Simulation summary

Crystal  Case  Theory  Remark  Result
reaction Ru(CH2CHCHCH2)(PhEt)* → Ru(PhEt)* + CH2CHCHCH2* on Ru(0001) precovered with 0.6 PhEt per nm²  1.59 nm² cell, PhEt: ethylbenzene  RPBE//rev-vdW-DF2  a bond is so stretched that an adsorbate may be little more than its pieces; the barrier may be far too high, as the path may not begin at the reactant's lowest pose; DFT didn't follow the whole path  activation barrier from the adsorbed reactant 1.06 eV
CO loss from adsorbed Ir(hfac)(CO)₂, Ir(hfac)(CO)₂* → Ir(hfac)(CO)* + CO*, on Ir(211) at an Al precoverage of 4.4 nm⁻²  1.82 nm² cell, hfac: hexafluoroacetylacetonate  r²SCAN+rVV10//rev-vdW-DF2  the same calculation in rev-vdW-DF2 missed its lab check on clean surfaces' barriers; it may split as it lands  activation barrier from the adsorbed reactant 0.34 eV
reaction Mo(CH2CHCH2)Cp(CO)2* → Mo(CH2CHCH2)(CO)2* + (Cp)* on Mo(110) precovered with 1.1 (Cp) per nm²  1.75 nm² cell  optB88-vdW//rev-vdW-DF2  the same calculation in rev-vdW-DF2 missed its lab check on clean surfaces' barriers; it may split as it lands; the saddle has no imaginary mode on a rigid slab; a lower path may have been missed; DFT didn't follow the whole path  activation barrier from the adsorbed reactant 1.88 eV
Al(CH₃)₂ClI* dissociating to Al(CH₃)₂I* + Cl* on Al/Cu-terminated θ-CuAl₂(101)  -  optB88-vdW//rev-vdW-DF2  the same calculation in rev-vdW-DF2 missed its lab check  activation barrier from the adsorbed reactant 0.29 eV
loss of H from Rh(acac)(CO)₂* to give Rh(CH₃C(O)CHC(CH₂)O)(CO)₂* and H* on Rh(211) precovered by O at 7.9 per nm²  1.78 nm² cell, acac: acetylacetonate  rev-vdW-DF2  this method missed its lab check on clean surfaces' barriers; the surface itself rearranges; the layer rearranges into a higher form than its reference, and a lower one may exist  activation barrier from the adsorbed reactant 0.97 eV
dissociation of Ru(CO)₅* into Ru(CO)₄* and CO* on the Al-terminated RuAl(100) slab precovered by CO at 6.2 per nm²  1.61 nm² cell  r²SCAN+rVV10//rev-vdW-DF2  the same calculation in rev-vdW-DF2 missed its lab check on clean surfaces' barriers  activation barrier from the adsorbed reactant 0.48 eV; energy of the transition state less that on the clean surface, both relative to the gas -0.13 eV